* KIn2PaCl8 (space group P2/m): r²SCAN+rVV10 shifted to the HSE06 gap calculated onset above band gap 0.25 eV, onset of direct absorption at 10 per μm 2.21 eV, direct absorption at 589 nm 1.9 per μm, efficiency of an ideal solar cell 0.5 μm thick by direct absorption 17.8 %
* Fe3Au2 (space group I4/mmm): r2SCAN meta-GGA mean interband ε2 from 800 to 2500 nm 26
* tetragonal CeUSbN2 (space group I4mm): r2SCAN meta-GGA plasma frequency 0.40 eV, rms Fermi velocity 2.00 ×10⁵ m/s, resistivity times mean free path 752 ×10⁻¹⁶ Ω m², lowest plasma frequency 0.09 eV, highest plasma frequency 0.48 eV, resistivity times mean free path along best axis 523 ×10⁻¹⁶ Ω m²
* Na2ScOsO6 (space group C2/m): HSE06 hybrid DFT sizes of the largest moments within atomic spheres (Os) 0.41 μB